DFT results

Calculations on the (110) surface plane of TlCu3S2 (C2/m) (film thickness 10.9 Å) with MS1 (remark: doubtful: it includes the strain energy of another functional's geometry) yield a surface energy of 0.19 J/m2.
With DFT (LDA), we obtain for Cs2InCrI6 (Fm-3m) (remark: not the ground state) a magnetic moment of 0.30 μB/atom.
With vdW-DF, we obtain for La_Lu in LuMoO4 (C2/c) (sublattice concentration 1/4) (remark: doubtful: it includes the strain energy of another functional's geometry) a substitution energy of 0.06 eV.
With DFT-HSE06, we obtain for Tl_Al (site 2 of 2) in In4GaAl3P8 (Cm) (sublattice concentration 1/6) a computed widest gap near the Fermi level of 1.958 eV and a computed gap between filled and empty levels of 1.958 eV.
With DFT (LDA), we obtain for the (100) surface plane of CdGaNO (Pca2_1) (film thickness 11.6 Å) a computed smallest direct gap of 0.804 eV.
With BEEF-vdW, we obtain for O_i⁰ in Lu5Tl3 (P6_3/mcm) (supercell size: 32 atoms) a density of states within about 0.4 eV of the Fermi level of 0.888 states/eV per atom.
Calculations on Ag2SiTe3 (P21/c) with EV93 (remark: doubtful) yield a hole mass (harmonic mean over directions) of 0.622 m_e.
Calculations on AgCuF6 (R-3) with SevenNet-0+D3(BJ) (machine-learned potential) yield a lowest optical phonon at the zone centre (negative if imaginary) of 97.04 cm⁻¹.
With DFT-HSE06, we obtain for H_i⁰ in RhPd3 (Pm-3m) (supercell size: 32 atoms, chemical potential limit: Pd-rich) (remark: doubtful: it includes the strain energy of another functional's geometry) a formation energy of -0.11 eV.
Calculations on Pd_Pt (10-fold site) in Fe2P-type Pt2Ge (dopant: Pd, 8.33%) with optPBE-vdW (remark: doubtful) yield a density of states within about 0.4 eV of the Fermi level of 0.275 states/eV per atom.
Calculations on Cs_K (next to 7 K and 4 P) in K5AuP2 (P6_3/mmc) (sublattice concentration 1/30) with r²SCAN+D3(BJ) yield a substitution energy of 0.08 eV.
Calculations on Sc4FeCo3 (Fmmm) with DFT-r2SCAN yield a lattice constant a of 6.201 Å, a lattice constant b of 6.204 Å, a lattice constant c of 12.40 Å, a density of 5.743 g/cm³, a mean distance to the nearest neighbour of 2.681 Å and a mean distance from Sc to its 8 nearest neighbours of 2.685 Å.
With DFT-PBEsol, we obtain for HfCo2Ga (P6_3/mmc) a formation energy of -0.41 eV/atom.
Calculations on PZT 50/50 (Pmm2) with DFT-HSE06 yield a computed widest gap near the Fermi level of 3.451 eV and a computed gap between filled and empty levels of 3.451 eV.
With DFT-PBEsol, we obtain for Cs3BiTe3 (R3m) a volume of 46.3 Å³/atom.
Calculations on Zr_Ti in Li2Ag2TiS4 (I-42m) (sublattice concentration 1/4) with PET-OMat-S (machine-learned potential) yield a substitution energy of -0.36 eV.